Simulation summary

Pd₆Ag₅S (Immm, #71) / r²SCAN / calculated band gap: 0.00 eV
SrMg₃GeN₄ (I4₁/a, #88) / HSE06 / calculated band gap: 3.42 eV
Cs₂LiCr(CN)₆ (P2₁/c, #14) / HSE06 / calculated band gap: 4.68 eV
ZrAg₂Zn₉ (R-3m, #166) / r²SCAN / calculated band gap: 0.00 eV